Computed values

the asymmetric 90.0° tilt grain boundary about [110], (-1 1 0)/(0 0 -1) in CsCl-type NiAl was studied in LAK + Landauer transport (remark: the same calculation in r2SCAN missed its lab check on pure metals' clean boundaries; a form of nearly equal energy has another resistance), where its specific resistance equals 0.804 fΩ m², its mean electron reflection probability (incident from the (-1 1 0) grain) equals 45.8 %, its mean electron reflection probability (incident from the (0 0 -1) grain) equals 43.4 % and its Landauer conductance per area equals 0.5540 ×10¹⁵ S/m².
the N_O defect in a-In-Ga-Zn-O with a cation ratio of In:Ga:Zn = 3:2:1 (at an O site originally bonded to Zn at 2.01 Å, In at 2.04 Å, In at 2.10 Å) was studied in DD-PBE0 (remark: a learned potential made the glass; not checked against measurements, and a related check on crystals missed; one site in one model), where its transition level below conduction band (+1/-1) equals 1.14 eV and its transition level above valence band (+1/-1) equals 1.90 eV.
The reaction HfCl4 → HfCl3* + Cl* at a full inhibitor layer of benzotriazole (bound by benzotriazole → C6H4N3* + ½ H2; 4.7 per nm²), less one molecule per cell, on clean (111) surface of copper (1.48 nm² cell, gas at 10 Pa) was studied in transition-state theory on rev-vdW-DF2//r²SCAN+rVV10 (remark: not checked against measurements; the inhibitors move aside, over an unknown barrier; the product can fall back, so it assumes a further step that takes 1 s; with estimated vibrations), where its log10 of the net rate per site in s⁻¹, ignoring competing reactions (150 °C) equals -13.0, its log10 of the net rate per site in s⁻¹, ignoring competing reactions (250 °C) equals -12.8 and its log10 of the net rate per site in s⁻¹, ignoring competing reactions (350 °C) equals -12.6.
Within optB88-vdW//rev-vdW-DF2, the reaction Ni(CH3N(CH3)CHCH(CH3)O)(dmap)* → Ni(dmap)* + CH3N(CH3)CHCH(CH3)O* on Si-terminated NiSi2(111) (dmap: 1-dimethylamino-2-propoxide) (remark: this method puts whole depositions too far uphill) is found to have a reaction energy (each species adsorbed separately) of -1.25 eV.
Within optB88-vdW//r²SCAN+rVV10, the reaction O-H* + Ru(tmm)(CO)3 → O-Ru(CO)3(tmm·H)* (Ru(tmm)(CO)3 = tricarbonyl(trimethylenemethane)ruthenium) at a full inhibitor layer of butanethiol (bound by BuSH + OH* → C4H9S* + H2O; 3.3 per nm²) on a-HfO₂ with an OH site density of 6.7 sites/nm² (1.19 nm² cell) (remark: not checked against measurements; from a constrained structure, not a true saddle; one patch of a glass that a learned potential made; the true top may be higher) is found to have a transition-state energy (relative to the separated reactants) of 1.67 eV, an activation barrier (from the adsorbed state) of 2.51 eV and a shift of the transition-state energy by the inhibitor (inhibited less uninhibited surface, each at its best site) of 1.42 eV.
Within rev-vdW-DF2, a substitutional W impurity at a lattice site 1.8 Å beneath the (100) surface of Ir (remark: this method missed its lab check on pure metals; the real surface reconstructs, unlike this one) is found to have a substitution energy (W taken from solid W, Ir returned to solid Ir) of -1.44 eV and a segregation energy (from the like site 3.8 Å deep, negative if this site is favored) of -0.49 eV.
A Ga atom (bonded to 4 O; 3.07 Å from the defect) at interstitial H (charge -1; as H on metal; nearest metals Ga at 1.5 Å, Ga at 3.0 Å, In at 3.0 Å, Ga at 3.1 Å and Ga at 3.2 Å) in amorphous indium gallium oxide with an atomic In:Ga ratio of 3:1 was studied in LAK on r²SCAN geometries (remark: such values missed their lab check; a learned potential made the glass; usually not the lowest form at this charge), where its quadrupole coupling C_Q of ⁷¹Ga equals 24.2 MHz.
W at the (10-13)[1-210] symmetric tilt grain boundary in hcp Ru (substituting for Ru, 2.25 solute atoms per nm²) was studied in LAK + Landauer transport (remark: the same calculation in r2SCAN missed its lab check on pure metals' clean boundaries; may not be converged), where its specific resistance added to the clean boundary's equals 0.066 fΩ m², its specific resistance equals 0.385 fΩ m², its mean electron reflection probability equals 40.4 % and its Landauer conductance per area equals 1.051 ×10¹⁵ S/m².
Within ωB97M-V/SMD//B3LYP-D4, intermediate 1 in the scission of the Si-Sn bond of SiGeSn (cluster model Si(OH)₃-SnH₃) by HF in an aqueous medium (3 further explicit waters, etchant at 1 mol/L, associative path; at this point: adduct) is found to have a Si-Sn Wiberg bond order (bond to the leaving group) of 0.85, an intrinsic atomic orbital charge on the central Si of 1.53 e, an intrinsic atomic orbital charge on the leaving Sn of 0.36 e and a Si-F Wiberg bond order (new bond) of 0.46.
fcc-Ir(111)/rs-TiN(001)/fcc-Ir(111) with a 6-atomic-layer TiN film (listed from the bottom up, matched at 16:11:16 surface cells, strained by up to 2.4%, each crystal's close-packed rows turned from the last one's by 4° then 4°, the two leads twinned) was studied in RPBE (remark: the same calculation in r2SCAN missed its lab check; an idealized interface), where its work of adhesion (between the TiN and the upper Ir) equals 1.54 J/m².
Bis(ethylcyclopentadienyl)ruthenium adsorbed on a full inhibitor layer of HCOOH (bound by HCOOH + OH* → CHO2* + H2O; 4.1 per nm²) on amorphous SiO2 with 4.1 OH per nm² (1.45 nm² cell, gas at 10 Pa) was studied in transition-state theory on HSE06-D3(BJ)//r²SCAN+rVV10 (remark: not checked against measurements; one patch of a glass that a learned potential made; the slab has a lower form; with estimated vibrations), where its log10 of the equilibrium fractional coverage by the intact molecule, ignoring reactions (250 °C) equals -6.7.
Si–N bond scission by NH₄⁺/HF₂⁻ in water for the SiF₃-NHSiH₃ cluster model of silicon nitride (3 further explicit waters, etchant at 1 mol/L, its parts already together, associative path) was studied in ωB97M-V/C-PCM//B3LYP-D4 (remark: this method missed its lab check), where its Gibbs energy of the reactant complex relative to the separated reactants (25 °C) equals 29.6 kJ/mol, its Gibbs energy of the first intermediate relative to the separated reactants (adduct, 25 °C) equals -12.9 kJ/mol, its Gibbs energy of the second transition state relative to the separated reactants (2 H transfers, 25 °C) equals 18.5 kJ/mol, its Gibbs energy of the second intermediate relative to the separated reactants (adduct, 25 °C) equals -3.2 kJ/mol, its Gibbs energy of the third transition state relative to the separated reactants (Si-F forms, 25 °C) equals 3.3 kJ/mol and its Gibbs energy of the third intermediate relative to the separated reactants (adduct, 25 °C) equals -77.8 kJ/mol.
Within DFT (r2SCAN), an O atom (bonded to 3 In; 3.47 Å from the defect) at interstitial H (charge -1; as a hydroxyl; nearest metals Zn at 2.6 Å, In at 2.8 Å, In at 2.9 Å, In at 3.1 Å and In at 3.1 Å) in amorphous indium gallium zinc oxide with an atomic ratio of In:Ga:Zn = 5:1:3 (remark: not checked against measurements; a learned potential made the glass; metals trap two of the electrons, and in HSE06 such forms are almost never as stable as charge +1; includes a lasting rearrangement of the glass; without the cell's charged background, about 0.2 eV higher per unit of positive charge; with the core hole its sign may differ) is found to have an initial-state O 1s binding-energy shift (relative to its element's mean in the defect-free film) of -0.58 eV and an initial-state O 1s binding-energy shift (relative to the same atom without the defect) of -0.06 eV.
Within HSE06 on r²SCAN geometries, an O atom (bonded to 4 Ga; 2.41 Å from the defect) at interstitial H (charge +1; as a hydroxyl; nearest metals Ga at 2.3 Å, Ga at 2.4 Å, Ga at 2.5 Å, Ga at 2.7 Å and Ga at 3.1 Å) in amorphous Ga₂O₃ (a-Ga₂O₃) (remark: such values missed their lab check; a learned potential made the glass; the sign means little, as η is near 1) is found to have a quadrupole coupling C_Q of ¹⁷O of -1.92 MHz.
Sb-doped 4H-SiC (P6₃mc, 3.0×10²¹ cm⁻³, 6.25% of C sites substituted) (periodic array of neutral dopants, site beside 4 Si (hexagonal), at the undoped r2SCAN lattice, site symmetry 3m, no spin-orbit coupling) was studied in LAK on r²SCAN geometries (remark: not checked against measurements; another form is close in energy, and other methods may prefer it; the valence band edge is ill-defined), where its calculated mean energy of the lowest majority-spin Sb p level in the gap (above the valence band edge) equals 0.060 eV, its calculated bottom of the lowest majority-spin Sb p level in the gap (above the valence band edge) equals -0.200 eV, its calculated top of the lowest majority-spin Sb p level in the gap (above the valence band edge) equals 0.340 eV, its filling of the lowest majority-spin Sb p level in the gap equals 100 % and its share on Sb of the lowest majority-spin Sb p level in the gap equals 37 %.
Within PBEsol on HSE06 geometries, a vacancy of Ga next to a vacancy of N in wurtzite GaN (P63mc) (charge +2, spin 1, about Cs symmetry, nucleus: Ga with 4 N at 1.87 to 1.97 Å, 4.67 Å from the atom with the most spin) is found to have a quadrupole coupling eQVzz/h of ⁶⁹Ga of -23.3 MHz and a net spin on the atom (in its Voronoi cell) of 0.004 electrons.
Within r²SCAN+rVV10, the etch step Br2(g) → Br (on 1 In and 1 Zn) + Br (on 1 O) (Br2 breaking its Br-Br bond) on pristine amorphous InGaZnO₄ (1.16 nm² cell) (remark: one patch of a glass that a learned potential made) is found to have a zero-point correction to the activation barrier (from an intermediate) of -0.01 eV, a zero-point correction to the transition-state energy (relative to the separated reactants) of 0.02 eV, a zero-point correction to the adsorption energy before reaction of 0.02 eV and a zero-point correction to the reaction energy (from the separated reactants to the product) of 0.02 eV.
Within r²SCAN+rVV10, t-phase HfO₂ (P42/nmc) with 12.5% Y (cation-site basis) and 3.12% compensating O vacancies (O-site basis) (clamped to the polar phase's (111) plane at +2% biaxial strain, in its own lowest orientation, one quasi-random Hf28Y4O62 cell) (remark: not checked against measurements; the tetragonal cell is distorted, and is tetragonal only on average) is found to have a mean optical permittivity of 4.60.
Within r²SCAN+rVV10, the Auᵢ defect in 2H-tungsten diselenide is found to have a Bader charge of the Au atom (defect charge +1) of 0.04 e, a Bader charge of the Au atom (defect charge 0) of 0.05 e and a Bader charge of the Au atom (defect charge -1) of -0.10 e.
the reaction AlCpCl* → Al(Cp)* + Cl* on Al-terminated Al3Ti(110) was studied in harmonic transition-state theory on r²SCAN+rVV10//rev-vdW-DF2 (remark: the same calculation in rev-vdW-DF2 missed its lab check on barriers), where its log10 of the forward rate constant in s⁻¹ (200 °C) equals 9.8, its log10 of the forward rate constant in s⁻¹ (300 °C) equals 10.3, its log10 of the forward rate constant in s⁻¹ (400 °C) equals 10.6 and its log10 of the backward rate constant in s⁻¹ (300 °C, per site at unit coverages) equals 11.6.
gaseous GaH3(NMe3) (name: trihydrido(trimethylamine)gallium) was studied in PBE0-D3(BJ)//ωB97X-D3(BJ) (remark: not checked against measurements; the ion is at best metastable; a dipole-bound anion wouldn't show in this basis), where its adiabatic electron affinity (the anion is in loosely held pieces) equals -0.52 eV.
Within PBEsol on r²SCAN geometries, interstitial Ir in amorphous HfO₂ (charge +1, mean over cells) (remark: not checked against measurements; a learned potential made the glass; a lower path may be missing) is found to have a barrier to migrate 10 Å from its lowest site of 3.71 eV.
Within harmonic transition-state theory on r²SCAN+rVV10//rev-vdW-DF2, the reaction Al(N(CH3)2)2* → Al(N(CH3)2)* + N(CH3)2* on Al-terminated θ-CuAl2(001) precovered with 13.7 O per nm² (1.46 nm² cell) (remark: the same calculation in rev-vdW-DF2 missed its lab check on clean surfaces' barriers; the surface itself rearranges; the layer rearranges into a lower form than its reference; the layer has a lower arrangement that the search missed; the saddle has no imaginary mode on a rigid slab; may include a further rebuilding of the surface; may be too fast, as any rise to the separated fragments isn't counted) is found to have a log10 of the backward rate constant in s⁻¹ (300 °C, per site at unit coverages) of 7.9.
the aqueous Si(OH)F₂-H + HF₂⁻ reaction (Si-H bond broken) (3 further explicit waters, etchant at 1 mol/L, associative path) was studied in r²SCAN-D4/SMD//B3LYP-D4 (remark: this method missed its lab check; the change with temperature is unreliable), where its log10 of the Eyring rate per bond in s⁻¹ (80 °C, 1 mol/L of etchant) equals 6.8.
the aqueous equilibrium [Sb(OH)3] + HSO4⁻ + H⁺ ⇌ [Sb(SO4)(OH)(H2O)2] (ligand, in any protonation state: sulfate) was studied in r²SCAN-D4/SMD//B3LYP-D4 with no outer waters and a literature proton hydration energy (remark: not checked against measurements, and ωB97M-V/SMD's mean absolute error on binding constants is 8.1 log units), where its log10 of the equilibrium constant at 25 °C equals -3.2.
Within HSE06 ΔSCF on r²SCAN+rVV10 geometries, a surface O atom (bonded to H and Zn, and to Zn of the adsorbate; 0.6 Å above the adsorbate-free surface's top heavy atom) beside the adsorbed product of the step O-ZnEt* + O3 → O-Zn(OOOEt)* (earlier: ZnEt2 binds at O-H and loses Et as C2H6) on (0001)-oriented wurtzite-phase ZnO, surface-hydroxylated to 5.6 bridging OH groups/nm² (coverage 0.92 per nm²) (remark: its lab check passed, but had no case like this; the slab has an unscreened polarization field; the slab's own field lowers the top's lines by roughly 0.2 eV against the substrate's; the product may have lower forms) is found to have a core-level O 1s binding energy (from the vacuum level of the adsorbate-free surface, calibrated to one measured line) of 534.93 eV and a core-level O 1s binding-energy shift (relative to the substrate's own line) of 1.82 eV.
Within PBEsol+SOC + Landauer transport, the [1-100] symmetric tilt grain boundary with boundary plane (11-21) in hcp Re (remark: the same calculation in r2SCAN missed its lab check) is found to have a specific resistance of 1.11 fΩ m², a mean electron reflection probability of 51.6 % and a Landauer conductance per area of 0.4653 ×10¹⁵ S/m².
SiI₃OCH(CH₃)₂ on a C54 TiSi₂(131) surface terminated by both Si and Ti atoms (indexed with a < b < c) was studied in rev-vdW-DF2 (remark: this method missed its lab check; an adsorbate has partly split; some starts fell apart, so it may be short-lived), where its adsorption energy (negative if bound) equals -2.93 eV and its formation energy (against CH4(g), H2O(g), SiH4(g), HI(g) and H2(g)) equals -3.77 eV.
The etch step Cl2(g) → Cl (on a further Si) + Cl (on a further Si), with the surface's Ge-Si and Ge-Si parted (the first reaction of Cl2 near the Ge-Ge back bond of (*Ge)2(*SiH)GeH) on Si₀.₅Ge₀.₅(100)-(2×1) with one H per dimer atom (1.22 nm² cell) was studied in r²SCAN+rVV10 (remark: one random arrangement of the alloy), where its Cl-Cl distance at the transition state (a bond that the reaction breaks) equals 2.78 Å and its lower bound on the transition state's imaginary frequency equals 56 cm-1.
An O atom (bonded to 3 In; 3.66 Å from the defect) at interstitial H (charge -1; as a hydroxyl; nearest metals Ga at 2.3 Å, In at 2.4 Å, In at 2.6 Å, Zn at 2.7 Å and In at 2.7 Å) in amorphous indium gallium zinc oxide with an atomic ratio of In:Ga:Zn = 4:1:1 was studied in DFT (r2SCAN) (remark: such values missed their lab check; a learned potential made the glass; metals trap two of the electrons, and in HSE06 such forms are almost never as stable as charge +1), where its quadrupole coupling C_Q of ¹⁷O equals 5.20 MHz and its field-gradient asymmetry η equals 0.74.
Within r²SCAN-D4//ωB97X-D3(BJ), the gas-phase dissociative ionization e⁻ + HfF4(SMe2) → HfF3(SMe2) + F⁺ + 2 e⁻ (remark: not checked against measurements) is found to have a thermochemical threshold energy at 0 K of 24.49 eV.
Within rev-vdW-DF2, CH2NH2 adsorbed on Mo/N-terminated β-Mo2N(001) (remark: this method missed its lab check; the program warned about an electronic state) is found to have a formation energy (against CH4(g), NH3(g) and H2(g)) of -0.05 eV.